compound, theory, remark, hop-over (roll-over) step-descent rate per path at 25 °C [s⁻¹], hop-over (roll-over) step-descent rate per path at 100 °C [s⁻¹], hop-over (roll-over) step-descent rate per path at 250 °C [s⁻¹], hop-over (roll-over) step-descent rate per path at 400 °C [s⁻¹]
"single cobalt adatom at an A-type step, with its square microfacet, on Rh(111)", transition-state theory on RPBE with PBEsol's prefactor, the same calculation in r2SCAN+rVV10 missed its lab check on barriers, 110000, 3.3e+06, 1.7e+08, 1.5e+09